Calculations on one He atom in SiN:H (amorphous, H content 20 at.%, model Si44N62H26) (at one cell's lowest site, centred 2.98 Å from the nearest atom of the undisturbed glass, closest contact He to H 2.98 Å) with PBE0-D3(BJ) on r²SCAN+rVV10 geometries (remark: not checked against measurements; the glass is a bond-switching model) yield a binding energy of the dissolved species in the host (free gas as zero, negative if bound) of -0.05 eV.
With r²SCAN+rVV10, we obtain for the reaction La-O + HF → La-F + H-O of one molecule with one La-O bond in amorphous La2Si2O7 (at one 2.36 Å bond picked for a low transition state and for a low product, with the attacked La bonded to 7 O, and the leaving O to 3 La at angles of 109° and 110° to the bond, before the molecule comes) (remark: a learned potential made the glass) a q_Bader(attacked La) of 2.18 e and a net Bader charge on the departing O of -1.33 e.
With harmonic transition-state theory on RPBE//rev-vdW-DF2, we obtain for the reaction HCl* → Cl* + H* on Ir(111) precovered with 5.8 CO per nm² (1.03 nm² cell) (remark: the reactant is unbound in this method, so this means little) a decadic logarithm of the forward rate coefficient in s⁻¹ at 200 °C of 9.3, a decadic logarithm of the forward rate coefficient in s⁻¹ at 300 °C of 9.7 and a decadic logarithm of the forward rate coefficient in s⁻¹ at 400 °C of 9.9.
Calculations on Mo(CO)6 adsorbed on a full inhibitor layer of trimethoxy(propyl)silane (bound by Si(nPr)(OMe)3 → SiC5H13O2* + CH2O* + ½ H2; 2.0 per nm²), less one molecule per cell, on W (110), bare (1.48 nm² cell) with transition-state theory on r²SCAN+rVV10 (remark: not checked against measurements; the reference layer relaxed to a lower form; with estimated vibrations) yield an Arrhenius Ea for molecular desorption at 250 °C of 0.83 eV, a log10(A_des / s⁻¹) for molecular desorption at 250 °C of 19.5, a lg(k_des/s⁻¹), molecular desorption, T = 150 °C of 9.6, a lg(k_des/s⁻¹), molecular desorption, T = 250 °C of 11.5 and a lg(k_des/s⁻¹), molecular desorption, T = 350 °C of 12.8.
With HSE, we obtain for wurtzite ZnO with La on 4.17% of the cation sites and compensating vacancies on 2.08% of the cation sites (stress-free, one quasi-random Zn45La2O48 cell) (remark: not checked against measurements) a kt^2 of 7.2 %.
With r²SCAN, we obtain for a Ga atom (bonded to 4 O; 2.28 Å from the defect) at interstitial H (charge -1; as H on metal; nearest metals In at 1.8 Å, In at 2.2 Å, Ga at 2.3 Å, In at 2.6 Å and Ga at 3.5 Å) in amorphous In-Ga-O with In:Ga = 2:1 (remark: not checked against measurements; a learned potential made the glass; usually not the lowest form at this charge; without the cell's charged background, about 0.2 eV higher per unit of positive charge; with the core hole its sign may differ) a Ga 1s binding energy shift in the initial-state approximation, relative to the Ga mean in the pristine film of 0.30 eV and a change in the atom's initial-state Ga 1s binding energy on introducing the defect of 0.19 eV.
Calculations on Os on Hf's site in monoclinic HfO2 (P21/c) (net spin 3 μB at charge +1 and 2 μB at charge 0) with HISS (remark: such values missed their lab check) yield an energy released on relaxing charge state +1 from the equilibrium geometry of charge state 0 to its own of 0.91 eV, a S (q = +1, from the q = 0 geometry) of 17, an effective mode energy in charge state +1, one-dimensional +1/0 configuration coordinate of 46 meV, an energy released on relaxing charge state 0 from the equilibrium geometry of charge state +1 to its own of 0.92 eV, a S (q = 0, from the q = +1 geometry) of 17 and an effective mode energy in charge state 0, one-dimensional +1/0 configuration coordinate of 46 meV.
With r²SCAN-D4//ωB97X-D3(BJ), we obtain for the appearance of H⁺ from gaseous CF3CH2CHF2 under electron impact (co-products: CHF2CHCF3 + 2 e⁻) (parent molecule: 1,1,1,3,3-pentafluoropropane) a minimum energy thermochemically required for the reaction at 0 K of 17.81 eV.
Calculations on the reaction [C4H10O3P]* + Ru(PhEt)(Et-chd) → [C4H10O3P]Ru(PhEt)* + Et-chd (Ru(PhEt)(Et-chd) = (1-ethyl-1,4-cyclohexadiene)(ethylbenzene)ruthenium) at a full inhibitor layer of butylphosphonic acid (bound by BuPO3H2 + OH* → PC4H10O3* + H2O; 3.4 per nm²), less one molecule per cell, on amorphous SiO2 with 4.1 OH per nm² (1.45 nm² cell) with rev-vdW-DF2//r²SCAN+rVV10 (remark: not checked against measurements; a spectator ligand has slipped on or left its metal; one patch of a glass that a learned potential made; the separated products may be too high; the slab has a lower form) yield an energy of the separated products relative to the separated reactants of 2.47 eV.
Calculations on ScRu3C (Pm-3m) with PBEsol + Boltzmann transport (remark: the same calculation in r2SCAN missed its lab check) yield a phonon-limited electrical resistivity at 295 K of 17.1 uOhm cm, a phonon-limited electrical resistivity at 373 K of 22.7 uOhm cm and a phonon-limited electrical resistivity at 673 K of 42.7 uOhm cm.
Calculations on an O atom (bonded to 2 In and 1 Ga; 3.44 Å from the defect) at an O vacancy holding one H (charge -1; as H on metal; the missing O was bonded to 2 In and 1 Ga; nearest metals Ga at 1.7 Å, In at 2.1 Å, Zn at 2.7 Å, In at 3.4 Å and Zn at 3.5 Å) in amorphous In-Ga-Zn oxide (In:Ga:Zn = 4:2:3) with HSE06 on r²SCAN geometries (remark: such values missed their lab check; a learned potential made the glass; it may ionize in a larger cell; metals trap two of the electrons, and in HSE06 such forms are almost never as stable as charge +1; includes a lasting rearrangement of the glass) yield a NQCC C_Q for ¹⁷O of 4.65 MHz.
With transition-state theory on rev-vdW-DF2//r²SCAN+rVV10, we obtain for the reaction O-AlEt2* + H2O → O-AlEt(OH)* + C2H6 (co-reactant's ligand exchange; following O-H* + AlEt3 → O-AlEt2* + C2H6; the grafted Al is bonded to one O and one OH of the surface) on hydroxylated α-Al2O3(0001) surface (15.3 bridging OH nm⁻²) (1.37 nm² cell) (remark: r2SCAN+rVV10 missed its lab check on barriers) a log k (base 10, s⁻¹) referenced to the adsorbed state, T = 300 °C of 6.9 and a log k (base 10, s⁻¹) referenced to the adsorbed state, T = 400 °C of 7.7.
Calculations on RuAl2 (I4/mmm) (r2SCAN structure) with GGA-PBEsol (remark: its Fermi surface is small, so slight doping could change this greatly; it has a gap, or nearly one, in some functional, so may be no metal) yield a Sharvin conductance per unit area through the (001) plane of 0.0535 ×10¹⁵ S/m², a Sharvin conductance per unit area through the (100) plane of 0.0437 ×10¹⁵ S/m², a Sharvin conductance per unit area through the (110) plane of 0.0433 ×10¹⁵ S/m², a Sharvin conductance per unit area through the (101) plane of 0.0450 ×10¹⁵ S/m² and a Sharvin conductance per unit area through the (111) plane of 0.0443 ×10¹⁵ S/m².
Calculations on the vacancy–O complex (V_Si–O_i) in beta-Si3N4 (P63/m) (charge -3, spin 1/2, about Cs symmetry, nucleus: N with 2 Si at 1.61 to 1.62 Å, 3.65 Å from the atom with the most spin) with PBEsol on HSE06 geometries yield an isotropic hyperfine parameter A_iso of ¹⁴N of 11.9 MHz, a nitrogen-14 anisotropic hyperfine parameter (A∥ − a)/2 of 2.34 MHz, a ¹⁴N NQCC of 0.93 MHz and an integrated spin magnetization in the atom's Voronoi volume of 0.051 electrons.
Calculations on few-layer WS2 (N = 4, stacking order AbA BcB AbA BcB) (sites lettered from the bottom, anions in capitals, doped by two symmetric gates, carriers at 300 K, atoms held fixed) with r²SCAN+rVV10 (remark: not checked against measurements) yield a layer-resolved hole fraction (layer 3 from the bottom, nh = 1×10¹³ cm⁻²) of 0.35, a layer-resolved hole fraction (layer 4 from the bottom, nh = 1×10¹³ cm⁻²) of 0.13, a layer-resolved hole fraction (layer 1 from the bottom, nh = 0.3×10¹³ cm⁻²) of 0.11, a layer-resolved hole fraction (layer 2 from the bottom, nh = 0.3×10¹³ cm⁻²) of 0.42, a layer-resolved hole fraction (layer 3 from the bottom, nh = 0.3×10¹³ cm⁻²) of 0.36 and a layer-resolved hole fraction (layer 4 from the bottom, nh = 0.3×10¹³ cm⁻²) of 0.11.
Calculations on the reaction HfCl4 → HfCl3* + Cl* at a full inhibitor layer of acetic acid (bound by AcOH → C2H3O2* + H*; 3.2 per nm²) on bare C54-TiSi2(001) (1.57 nm² cell) with optB88-vdW//r²SCAN+rVV10 (remark: not checked against measurements; the slab has a lower form) yield a reaction energy before product desorption, relative to the separated reactants of -1.49 eV.
Calculations on Si on Ta's site in amorphous Ta50Si20N30 (mean over sites) with RPBE on r²SCAN geometries (remark: not checked against measurements; a learned potential made the glass; some hops end in hardly any well; sites were chosen for an easy hop of the host's atom) yield an activation barrier for a jump into an adjacent vacant Ta site of 0.62 eV.
With optB88-vdW//r²SCAN+rVV10, we obtain for the reaction Ru(tmm)(CO)3 → Ru(tmm)(CO)2* + CO* (Ru(tmm)(CO)3 = tricarbonyl(trimethylenemethane)ruthenium) on Mo (110), bare (1.12 nm² cell) (remark: not checked against measurements) a reaction energy before product desorption, relative to the separated reactants, with the surface annealed of -4.98 eV.
Calculations on MoSi2 (I4/mmm) (C11b structure, in tension along [101], other stresses relaxed) with r²SCAN yield a true tensile stress at 1% strain of 4.86 GPa, a true tensile stress at 2.5% strain of 11.6 GPa, a true tensile stress at 5% strain of 21.1 GPa, a true tensile stress at 7.5% strain of 28.2 GPa and a true tensile stress at 10% strain of 33.3 GPa.
Calculations on cyclo[CCCH2CH2CHCHCH2CH]_ad + O_ad → cyclo[CCCH2CHCHCHCH2CH]_ad + OH_ad on the (211) surface of Rh with RPBE//rev-vdW-DF2 (remark: not checked against measurements) yield a ΔEr (each adsorbed species calculated separately) of -0.13 eV.
With ωB97M-V//ωB97X-D3(BJ), we obtain for the gas-phase dissociation GeMe(OMe)3⁺ → GeMe(OMe)2⁺ + OCH3 (remark: not checked against measurements) a D(0 K) of 1.27 eV.
With PBE0-D3(BJ)/SMD//B3LYP-D4, we obtain for the aqueous cleavage of the Si-N bond of SiH-NH at a corner of the cage Si4(NH)6, whose other corners bear H (a cluster model of silicon nitride) by water (helped by H3PO4) (3 further explicit waters, etchant at 1 mol/L, associative path) (remark: this method missed its lab check; no saddle was found, so a constrained structure stands in for it) a Gibbs free energy of the first transition state (Si-O bond formation) relative to the separated reactants at 25 °C of 2.9 kJ/mol.
Calculations on Au at the Si position in 4H-SiC (P63mc) (on the 2b site with 4 C neighbours at a mean 1.89 Å) with r²SCAN with HSE06 band edges (remark: spin-orbit coupling matters here, and is left out; less sure for a partly filled d or f shell; the host's gap may be too narrow) yield a (-/2-) double acceptor level above the valence band of 2.35 eV and a (-/2-) double acceptor level below the conduction band of 0.79 eV.
Calculations on the reaction [C5H7O2]* + Ru(tmm)(CO)3 → [C5H7O2]Ru(tmm)(CO)2* + CO (Ru(tmm)(CO)3 = tricarbonyl(trimethylenemethane)ruthenium) at a full inhibitor layer of acetylacetone (enol) (bound by Hacac → C5H7O2* + ½ H2; 2.5 per nm²) on bare Ru(0001) (1.57 nm² cell, gas at 10 Pa) with transition-state theory on optB88-vdW//r²SCAN+rVV10 (remark: not checked against measurements; with estimated vibrations) yield a lg(k/s⁻¹) for the reaction starting from the adsorbed state, 250 °C of -1.5.